{"compound": "C15 TaV2", "space_group": "Fd-3m", "system": "Cd substitutional on Ta (Cd_{Ta}), 1 in every 8 substituted", "method": "DFT-LDA", "substitution energy [eV]": 1.45}
{"compound": "tetragonal CaMgLaAg", "space_group": "P4mm", "system": "Li substitutional on Mg (LiMg), 1 in every 8 substituted", "method": "HSE06 hybrid DFT", "substitution energy [eV]": 0.23}
{"compound": "monoclinic TiAu4", "space_group": "C2/m", "system": "Sb substitutional on Au (SbAu), 1 in every 24 substituted", "method": "r2SCAN meta-GGA", "substitution energy [eV]": 1.55}
{"compound": "TiS3", "space_group": "P21/m", "system": "Hf substituting for Ti, 1 in 8", "method": "HSE06+D3(BJ)", "remark": "doubtful: it includes the strain energy of another functional's geometry", "substitution energy [eV]": -0.94}
{"compound": "rhombohedral ordered Sc0.6Al0.4N", "space_group": "R-3m", "system": "C substitutional on N (CN) (site 3 of 3), 1 in every 20 substituted", "method": "SevenNet-l3i5+D3(BJ) (machine-learned potential)", "substitution energy [eV]": 3.47}
{"compound": "tetragonal AgAlSiSe4", "space_group": "I-4", "system": "Hg substitutional on Ag (HgAg), 1 in every 5 substituted", "method": "r2SCAN+rVV10", "substitution energy [eV]": 1.34}
{"compound": "tetra-auricupride (AuCu)", "system": "Ca substitutional on Cu (CaCu), 1 in every 16 substituted", "method": "DFT (PBEsol)", "substitution energy [eV]": -0.57}
{"compound": "tetragonal Y2CoNiB2N2", "space_group": "P-4m2", "system": "Cd substitutional on Co (CdCo), 1 in every 4 substituted", "method": "DFT-LDA", "remark": "doubtful: it includes the strain energy of another functional's geometry", "substitution energy [eV]": 2.83}